Computed values

[DFT-HSE06] tetragonal CuO₂Sr, +1.6% (001) biaxial strain: density of states within about 0.2 eV of the Fermi energy = 0.145 states/eV per atom, energy relative to the unstrained structure = 7.332 meV per atom, average of the two in-plane principal stresses (tension taken as positive) = 5.401 GPa